Crystal & Symmetry & Case & Functional & IP [eV] & expt. \\
\hline
alpha-quartz silica(0001) surface & No. 152 & 12.9 Å thick film & GGA-PBEsol & 8.40 & SiO2 (amorphous): ionisation energy 9.4 eV \\
monoclinic gallium aluminum oxide GaAlO$_{3}$(010) surface & No. 9 & 11.2 Å thick film & GGA-PBEsol & 7.16 & - \\
rhombohedral zinc silicon nitride(11-20) surface & No. 160 & 4.6 Å thick film & PBEsol+D3(BJ) & 5.56 & - \\
Ga3AlAs4 & R3m & (11-20) surface, 6.0 Å film & r2SCAN meta-GGA & 5.31 & - \\
monoclinic HZO(010) surface & No. 7 & 10.1 Å thick film & BLYP & 6.92 & - \\
monoclinic hafnium zirconium sulfide Hf$_{2}$Zr$_{3}$S$_{10}$ & No. 12 & nanosheet, 1L & PBE+D3(BJ) & 6.37 & - \\
orthorhombic yttrium scandium indium nitride YScInN$_{3}$(010) surface & No. 44 & 4.7 Å thick film & r²SCAN+D3(BJ)-ATM & 3.88 & - \\
rhombohedral bismuth oxide(0001) surface & No. 167 & 6.9 Å thick film & r2SCAN meta-GGA & 4.16 & - \\